First-principles data

formula; space group; functional; C44 [GPa]; Poisson's ratio (Hill); vL (polycrystal) [km/s]; shear sound speed (polycrystalline) [km/s]; θD from elastic constants [K]
rock-salt MgSe; Fm-3m; GGA-PBEsol; 43.14; 0.223; 5.427; 3.241; 392.1